First-principles data

| crystal | system | method | remark | result |
|---|---|---|---|---|
| bare silicon (001) wafer surface, 2×1 reconstructed | reaction PH3(g) → PH2* + H* (dissociative adsorption) at the two atoms of one dimer (bare Ge and bare Ge), in-plane supercell area 2.36 nm² | transition-state theory on rev-vdW-DF2//r2SCAN+rVV10 | r2SCAN+rVV10 missed its lab check on barriers; the adsorbed state is at another site | log10 of the rate constant of crossing the barrier in s⁻¹ (from the adsorbed state, 400 °C) 4.9; log10 of the rate constant of crossing the barrier in s⁻¹ (from the adsorbed state, 600 °C) 6.6; log10 of the rate constant of crossing the barrier in s⁻¹ (from the adsorbed state, 800 °C) 7.7; log10 of the rate constant of crossing the barrier in s⁻¹ (from the adsorbed state, 1000 °C) 8.5 |
| bare silicon (001) wafer surface, 2×1 reconstructed | reaction SiH4(g) → SiH3* + H* (dissociative adsorption) at neighbouring atoms of two dimers in one row (bare Si and bare Si), in-plane supercell area 2.36 nm² | transition-state theory on r2SCAN+rVV10 | this method missed its lab check on barriers; a state with two lone dangling bonds may have a lower, spin-polarized form | log10 of the rate constant of crossing the barrier in s⁻¹ (from the adsorbed state, 800 °C) 10.7; log10 of the rate constant of crossing the barrier in s⁻¹ (from the adsorbed state, 1000 °C) 10.9 |
| H-terminated Ge(110) (one H per surface Ge atom) | etch step (*Ge)(*GeH)2GeH + H2O(g) + NH3(g) → (*Ge)(*GeH)2Ge(OH) + H2(g) + NH3(g) (H2O replacing H, with NH3 as the proton's relay), A_cell = 1.36 nm² | transition-state theory on HSE06-D3(BJ)//r2SCAN+rVV10 with a ωB97M-V cluster correction | r2SCAN+rVV10 missed its lab check on barriers | log10 of the rate constant of crossing the barrier in s⁻¹ (from the adsorbed state, 25 °C) -19.4; log10 of the rate constant of crossing the barrier in s⁻¹ (from the adsorbed state, 250 °C) -6.9; log10 of the rate constant of crossing the barrier in s⁻¹ (from the adsorbed state, 600 °C) -0.3 |
| amorphous SiO2 with 4.1 OH per nm² | reaction O-H* + (O)2SiCl2* → (O)3SiCl* + HCl (later ligand exchange; following O-H* + SiCl4 → O-SiCl3* + HCl and then O-H* + O-SiCl3* → (O)2SiCl2* + HCl; the grafted Si is bonded to two O of the surface), 1.45 nm² cell | transition-state theory on rev-vdW-DF2//r2SCAN+rVV10 | r2SCAN+rVV10 missed its lab check on barriers; a higher saddle may lie on the way; may be largely strain; one patch of a glass that a learned potential made | log10 of the rate constant of crossing the barrier in s⁻¹ (100 °C) -12.1; log10 of the rate constant of crossing the barrier in s⁻¹ (200 °C) -7.0; log10 of the rate constant of crossing the barrier in s⁻¹ (300 °C) -3.7; log10 of the rate constant of crossing the barrier in s⁻¹ (400 °C) -1.3 |
| hydroxylated α-Al₂O₃(0001) surface (15.3 bridging OH nm⁻²) | reaction O-AlMe(OiPr)* + O3 → O-Al(OiPr)(OOOMe)* (oxidant's insertion; following O-H* + AlMe2(OiPr) → O-AlMe(OiPr)* + CH4; the grafted Al is bonded to one O and one OH of the surface), in-plane supercell area 1.37 nm² | transition-state theory on r2SCAN+rVV10 | not checked against measurements; a barrierless path may exist; a higher saddle may lie on the way; a lower path may exist; one determinant describes ozone poorly; the saddle covers only a later part of the step; the saddle may be that of another motion | log10 of the rate constant of crossing the barrier in s⁻¹ (from the start of the path, 100 °C) 10.7; log10 of the rate constant of crossing the barrier in s⁻¹ (from the start of the path, 200 °C) 11.0; log10 of the rate constant of crossing the barrier in s⁻¹ (from the start of the path, 300 °C) 11.2; log10 of the rate constant of crossing the barrier in s⁻¹ (from the start of the path, 400 °C) 11.4 |
| hydroxylated β-Ga2O3(010), with 5.8 terminal OH and 5.8 bridging OH per nm² | reaction O-H* + Sn(tBu)(NMe2)3 → O-Sn(tBu)(NMe2)2* + HNMe2 (first ligand exchange), 1.37 nm² cell | transition-state theory on ωB97M-V//r2SCAN+rVV10 | r2SCAN+rVV10 missed its lab check on barriers; other bonds change too | log10 of the rate constant of crossing the barrier in s⁻¹ (from the adsorbed state, 100 °C) 9.9; log10 of the rate constant of crossing the barrier in s⁻¹ (from the adsorbed state, 200 °C) 10.4; log10 of the rate constant of crossing the barrier in s⁻¹ (from the adsorbed state, 300 °C) 10.7; log10 of the rate constant of crossing the barrier in s⁻¹ (from the adsorbed state, 400 °C) 11.0 |
| β-ZrF₄ (100) facet | ligand transfer F* + SiCl(CH3)3 → Cl* + SiF(CH3)3, which hands Cl to a top Zr atom (originally bonded to 6 F), 1.54 nm² slab cell | transition-state theory on HSE06-D3(BJ)//r2SCAN+rVV10 | r2SCAN+rVV10 missed its lab check on barriers; a lower path may exist | log10 of the rate constant of crossing the barrier in s⁻¹ (from the adsorbed state, 150 °C) 0.5; log10 of the rate constant of crossing the barrier in s⁻¹ (from the adsorbed state, 250 °C) 2.8; log10 of the rate constant of crossing the barrier in s⁻¹ (from the adsorbed state, 350 °C) 4.4 |